Simulation summary

Q: What does r2SCAN+rVV10 give for trigonal Mg$_{2}$Al$_{2}$Se$_{5}$ (space group #164)?
A: The net moment is 0.00 μB per atom.

Task: estimate the r2SCAN+rVV10 result for ZnAl2SiSe2 (space group I-4m2).
Answer: net moment 0.00 μB per atom

Task: estimate the r²SCAN result for monoclinic silver niobate (space group #12).
Answer: net moment 0.00 μB per atom

Task: estimate the r²SCAN result for monoclinic sodium hydrogen selenide (space group #11).
Answer: net moment 0.00 μB per atom

Task: estimate the r²SCAN result for monoclinic LiSmP$_{4}$O$_{12}$ (space group #15) (remark: 4f moments left out).
Answer: net moment 0.00 μB per atom

Q: What does r2SCAN+rVV10 give for CdCl2 (space group R-3m)?
A: The net moment is 0.00 μB per atom.

Task: estimate the r²SCAN result for monoclinic Na$_{2}$Sr$_{2}$PbO$_{5}$ (space group #12).
Answer: net moment 0.00 μB per atom

Q: What does r2SCAN+rVV10 give for cubic BaNdBi$_{6}$ (space group #225) (remark: 4f moments left out)?
A: The net moment is 0.00 μB per atom.